According to DFT-HSE06, barium metastannate in P63/mmc has a total magnetic moment per atom of 0.0 Bohr magnetons per atom.